Within PET-OMat-S (machine-learned potential), MgZnSe2 (Pmn21) is found to have a formation energy per atom of -0.97 eV per atom.

Within DFT (PBEsol), β-Ga2O3 (C2/m) is found to have a formation energy per atom of -1.93 eV per atom. Measurements on it find a formation enthalpy of -260.3 kcal/mol (β, 298 K).

TiTaV₂C₄ (C2/m) was studied in DFT (r2SCAN) (remark: doubtful: it includes the strain energy of another functional's geometry), where its formation energy per atom equals -0.74 eV per atom.

BiCuSe₂ (Pmmn) was studied in vdW-DF-cx (remark: doubtful: it includes the strain energy of another functional's geometry), where its formation energy per atom equals -0.21 eV per atom. Measurements on BiCuSe2 (phase not stated) find a formation enthalpy of -105.9 kJ/mol (298 K, EMF).

Within revPBE, IrRu2 (I4/mcm) (remark: doubtful: it includes the strain energy of another functional's geometry) is found to have a formation energy per atom of 0.39 eV per atom.

Sc2GaN3 (Pm) was studied in PET-MAD-S 1.6 (machine-learned potential), where its formation energy per atom equals -1.42 eV per atom.

Within DFT (PBEsol), MnP-type palladium monosilicide is found to have a formation energy per atom of -0.61 eV per atom. In the lab, PdSi (Pnma) shows a formation enthalpy of -57.7 kJ/mol (298 K).

ordered Mg₀.₄Cd₀.₆S₀.₈Te₀.₂ (I4̄m2) was studied in WC (remark: doubtful: it includes the strain energy of another functional's geometry), where its formation energy per atom equals -0.87 eV per atom.

BiLaSr₂O₆ (P4/mmm) was studied in DFT (PBEsol), where its formation energy per atom equals -2.15 eV per atom.

Within DFT (r2SCAN), SnPbTeSe (P1) (remark: doubtful: it includes the strain energy of another functional's geometry) is found to have a formation energy per atom of -0.46 eV per atom.

Within SevenNet-l3i5 (machine-learned potential), ordered Zr₀.₂₅Hf₀.₇₅N (R3̄m) is found to have a formation energy per atom of -1.78 eV per atom.

Nb₂Ti₂HfN₅ (R3m) was studied in DFT (PBEsol), where its formation energy per atom equals -1.66 eV per atom.